Computed values

* palmierite-type Ba3Nb2O8 in R-3m: r2SCAN+rVV10 crystal density 5.41 g/cm³, energy above the convex hull of competing phases 45 meV/atom, atomization energy per atom 6.51 eV atom⁻¹
* tetragonal CsCdAs in P4/nmm, tetragonal: AFQMC on cohesion (with the RPA's size correction) AFQMC cohesive energy 2.10 eV atom⁻¹, relative correlation contribution to the cohesive energy 62.6 %
* CCl2F2 in Fdd2: diffusion Monte Carlo on cohesion (with LDA's fixed nodes) DMC cohesive energy 3.46 eV atom⁻¹
* rhombohedral MgGe(BO$_3$)$_2$ in R$\bar{3}$, rhombohedral: r2SCAN E$_f$ -2.48 eV atom⁻¹
* (HI)(I2) in P21/c, (201) surface: r2SCAN+rVV10 surface energy 0.12 J m⁻²
* tetragonal NbV$_2$P in P4$_2$/n, tetragonal, spin-paired calculation: r2SCAN crystal density 6.68 g/cm³, atomization energy per atom 5.48 eV atom⁻¹, total DOS at the Fermi energy 0.733 per eV per atom
* orthorhombic Pr$_4$FeSn$_8$ in Pmm2, orthorhombic: r2SCAN (remark: 4f moments left out) magnetization M 0.00 Bohr magnetons per atom
* monoclinic MnNiSi$_2$ in P2$_1$/m, monoclinic: r2SCAN bulk modulus B$_0$ 149 GPa